When RhIr2Al3 (space group P4/mmm) is calculated with PET-OMat-S (machine-learned potential), the elastic constant C44 is 119.9 GPa, the Poisson's ratio (Hill average) is 0.295, the longitudinal speed of sound in a polycrystal is 5.508 km/s, the transverse speed of sound in a polycrystal is 2.969 km/s and the elastic Debye temperature is 413.1 K.
We ran SevenNet-l3i5 (machine-learned potential) on Rh2In2Sn intermetallic (space group P-3m1) and found that its bulk modulus is 110 GPa.
We ran r2SCAN+D3(BJ)+SOC on titanium niobium molybdenum nitride (Ti2NbMoN2) (space group Imm2) and found that its volume is 12.4 Å³ per atom.
When barium calcium silver sulfide (BaCaAg4S4) (space group C2/m) is calculated with DFT (r2SCAN), the density is 5.432 g/cm³, the mean distance to the nearest neighbour is 2.697 Å, the lattice constant a is 15.90 Å, the lattice constant b is 4.299 Å, the lattice constant c is 7.455 Å and the β of the conventional cell is 117.8 °.
We ran hybrid DFT (HSE06) on Ta2HfSi3C6 (space group P3m1) and found that its formation energy is -0.01 eV per atom.
When nickel tin silicide (Ni10SnSi) (space group C2/m) is calculated with hybrid DFT (HSE06) (remark: doubtful: the cell isn't fully relaxed), the computed band gap is 0.00 eV.
When Pb4Ge2SeTe5 (space group P3m1) (on the lattice of Pb4Sn2SeTe5) is calculated with hybrid DFT (HSE06), the computed band gap is 1.15 eV.
When Ir2Rh3Al5 intermetallic (space group P4/mmm) is calculated with DFT (PBEsol) (remark: without LO-TO splitting), the highest zone-center phonon frequency is 422 cm⁻¹.